Computed values

compound, space group, case, theory, result
TiRhAs, #62, -, r2SCAN meta-GGA, total magnetic moment per atom 0.00 μB/atom
SrRhBi2, #63, -, r2SCAN+rVV10, cell volume per atom 26.2 Å3/atom
BiScS3, #161, -, perturbation theory (r2SCAN), high-frequency dielectric constant used as input to AMSET 9.4
chalcopyrite zinc silicon arsenide, -, -, r2SCAN meta-GGA, "max. principal κ_L (300 K, BTE, r2SCAN) 22.57 W/m-K"
Fe2CoB2 (1 1 1), #65, -, r2SCAN meta-GGA, γ_surf 2.25 J/m2
Y2FeAl3, #166, -, r2SCAN meta-GGA, heat of formation -0.43 eV atom⁻¹
LiScW2O8, C2/c, carriers: electrons, "HSE06 with spin-orbit coupling where it matters, at 300 K", "m*_DOS,e (HSE06) 4.23 m_0"
Na2ZnSiTe4, #121, "temperature: 900, bands: hse06, doping: 19", r2SCAN's bands fitted to HSE06's (with spin-orbit coupling), "band gap (+) or band overlap (−) of the band structure used, in HSE06 with SOC 1.04 eV"